First-principles data

crystal; symmetry; system; method; remark; result
Ag2 Al9 Cu4; No. 2; -; PET-MAD-S 1.6 (machine-learned potential); -; average volume per atom 15 Å3/atom
C18 F12; No. 15; -; r2SCAN+D3(BJ); -; heat of formation -0.7 eV atom⁻¹
F6 In1 Pd1; No. 2; +1.2% uniaxial strain along [100]; AM05; doubtful: the average over energy may be far from the value at the Fermi level itself, and can even change the other way; electronic density of states near the Fermi level (within about 0.2 eV) 0.600 states/eV per atom
La4In5O13; Pbam; -; r²SCAN; -; average volume per atom 14 Å3/atom